Calculated properties

| Compound | Symmetry | Method | Energy below which phonons contribute half of the electrical resistivity at 77 K [meV] |
|---|---|---|---|
| Pt2In3 | P-3m1 | PBEsol with spin–orbit coupling | 8.5 |
| PrPt3B | P4mm | r2SCAN meta-GGA | 11 |
| Y3ZrRh4 | P4/mmm | r2SCAN meta-GGA | 10 |
| TiPdPtAu | I-4m2 | PBEsol with spin–orbit coupling | 15 |